Calculated properties

Compound; Case; Functional; Remark; Desorption energy of the gaseous product [eV]
α-cristobalite SiO2(101) with 4.9 F per nm²; etch step (*O)3SiF + HF(g) + H2O(g) → (*O)2SiF2 + *OH + H2O(g) (HF breaking the Si-O back bond, with H2O as the proton's relay), 1.63 nm² cell; r2SCAN+rVV10; "not checked against measurements; a better way to the gas may need less"; 0.64